{"compound": "copper substituting for silicon with added hydrogen close to the interface between SiO2 and Si(001)", "system": "3.6 Å from interface 1 on the Si side", "method": "r2SCAN", "remark": "one site in one model; not checked against measurements", "defect binding energy (positive if binding is favorable) relative to H_i placed 7.1 Å inside the Si, with the Fermi energy at the VBM of Si [eV]": 1.54, "energy gained on trapping H from an interstitial site 7.1 Å deep in the Si with EF at Si midgap [eV]": 1.68, "energy cost of moving the bound H to an interstitial site 7.1 Å into the Si when the Fermi level lies at the Si conduction band minimum (CBM) [eV]": 1.61}